Compound, Symmetry, Theory, Remark, Mixing enthalpy with respect to P63mc CdSe and P63mc MgSe [meV per atom]
MgCd2Se3, Cmc21, HSE, doubtful: it includes the strain energy of another functional's geometry, 0.801
orthorhombic CdMg2Se3, Cmc21, PET-OMAD-S (machine-learned potential), -, 2.994
monoclinic Cd3MgSe4, Cm, optB88-vdW, doubtful: it includes the strain energy of another functional's geometry, 2.253